Computed values

gas-phase reaction GaH2(NH2) → GaH2 + NH2
functional: a collision-limit estimate on CCSD(T)//PBE0-D3(BJ)
remark: not checked against measurements
log10 of an upper bound on the high-pressure rate constant in s⁻¹ at 200 °C: -25.7
log10 of an upper bound on the high-pressure rate constant in s⁻¹ at 300 °C: -18.1
log10 of an upper bound on the high-pressure rate constant in s⁻¹ at 400 °C: -12.8

MoF<sub>5</sub> on the (110) surface of molybdenum precovered with 7.1 fluorine atoms per nm², periodic surface cell of 1.12 square nanometres
functional: rev-vdW-DF2
remark: this method missed its lab check on clean surfaces; the layer rearranges into a higher form than its reference, and a lower one may exist; it may split as it lands; an adsorbed state may be short-lived
E<sub>ads</sub> − E<sub>ads</sub>(clean surface), positive if weaker: 0.68 eV

Ni_5 on low-temperature (α) cristobalite SiO<sub>2</sub>(101), 4.9 F·nm⁻², prior to any reaction with the substrate
functional: rev-vdW-DF2
remark: the same calculation in r2SCAN+rVV10 missed its lab check; a lower flat form between the capping groups may have been missed
energy of the heaped or upright form less the flat-lying form: -1.51 eV

single Cu adatom on a free-standing pristine 1H-MoTe<sub>2</sub> monolayer, adsorption site, 63-atom periodic sheet
functional: HSE06+rVV10 on r²SCAN+rVV10 geometries
ε<sub>HOMO</sub> relative to E<sub>vac</sub> on the atom's side: -4.31 eV
lowest unoccupied level relative to vacuum on the atom side: -3.68 eV

Y-doped wurtzite GaN with Y on 50% of cation sites, no applied stress, one SQS realization with cell contents Ga<sub>24</sub>Y<sub>24</sub>N<sub>48</sub>
functional: DFT-r2SCAN
remark: the same calculation in HSE06 missed its lab check
calculated bandgap energy (counting any defect levels): 2.23 eV

an isolated pair of neutral Cr and Pt atoms, lowest electronic state found, spin-unrestricted
functional: scalar-relativistic MP2
remark: unlike r2SCAN's
net number of unpaired spins at a separation of 1.5 Å: 2

the gas-phase dissociation Ni(dmap)2⁻ → Ni(dmap)⁻ + dmap, dmap: 1-dimethylamino-2-propoxo
functional: ωB97M-V//ωB97X-D3(BJ)
remark: not checked against measurements; the double hybrid and the other functionals disagree; a ground state's spin is unsure
dissociation energy at 0 K: 4.41 eV

β-Si<sub>3</sub>N<sub>4</sub>, Bi<sub>Si</sub>, charge -1, atom: N with 2 Si at 1.62 Å, 1.8 Å from the defect
functional: r²SCAN ΔSCF
remark: such values missed their lab check
N 1s binding energy shift with respect to the corresponding site in the pristine bulk: -3.08 eV
ΔE<sub>B</sub>(N 1s) relative to the perfect-crystal N site average: -3.39 eV
initial-state N 1s binding-energy shift with respect to the corresponding site in the pristine crystal: -2.92 eV
final-state relaxation contribution to the N 1s BE shift from the perfect-lattice value at the same site: -0.16 eV